the reaction Al(CH3CH(CH2)CH3)3* + TiF4* → Al(CH3CH(CH2)CH3)3F* + TiF3* on Al-terminated Al3Ti(110) was studied in rev-vdW-DF2 (remark: the saddle is only one stage's, and another may be higher; DFT didn't follow the whole path), where its dTS(Ti-F), breaking bond equals 4.64 Å, its Al-F bond length in the transition state (forming bond) equals 1.79 Å, its ν_imag of the transition state (magnitude, slab frozen) equals 50 1/cm, its q_ads(TS), net Bader charge equals -2.28 e and its ZPE difference between transition state and initial state equals -0.07 eV.
dissociation of adsorbed TiF2 into adsorbed TiF and an adsorbed F atom on Al-terminated γ-TiAl(110) was studied in rev-vdW-DF2, where its dTS(Ti-F), breaking bond equals 3.13 Å, its ν_imag of the transition state (magnitude, slab frozen) equals 146 1/cm, its q_ads(TS), net Bader charge equals -1.08 e and its ZPE difference between transition state and initial state equals -0.02 eV.
the reaction TiF* + H* → Ti* + HF* on N/Ti-terminated TiN(100) was studied in rev-vdW-DF2 (remark: a structure isn't fully relaxed; freeing the products takes more than this barrier; a reactant or product has no intact minimum), where its dTS(Ti-F), breaking bond equals 3.28 Å, its F-H bond length in the transition state (forming bond) equals 1.00 Å, its ν_imag of the transition state (magnitude, slab frozen) equals 33 1/cm, its q_ads(TS), net Bader charge equals 0.41 e and its ZPE difference between transition state and initial state equals 0.07 eV.